| formula | symmetry | functional | remark | magnetic moment per atom [Bohr magnetons per atom] |
|---|---|---|---|---|
| KTaO3 | Pm-3m | r²SCAN | - | 0.00 |
| Nb2Se9 | P-1 | r²SCAN+rVV10 | - | 0.00 |
| Ag2CdSnSeS3 | Pc, #7 | r²SCAN | - | 0.00 |
| Ba3MgSn3 | C2/m | r²SCAN+rVV10 | - | 0.00 |
| ScAgIn2 | P4/mmm | r²SCAN | - | 0.00 |
| MgCd8Zn23Te32 | P-42m, #111 | r²SCAN+rVV10 | - | 0.00 |
| BaNiIr2 | R3m, #160 | r²SCAN | the magnetic order is undecided | 0.00 |
| BiCu3Se4 | I-42m, #121 | r²SCAN+rVV10 | - | 0.00 |
| HgS2O7 | P-1, #2 | r²SCAN | - | 0.00 |
| Ga24WB7N32 | P1, #1 | r²SCAN | - | 0.05 |
| Pb24HfTi7O40 | P1, #1 | r²SCANh | - | 0.00 |
| MgZn3Te4 | I-42m | HSEsol | - | 0.00 |